{"formula": "Mo3Rh", "sg": "Fm-3m", "xc": "r2SCAN", "volume [Å³ per atom]": 15.3}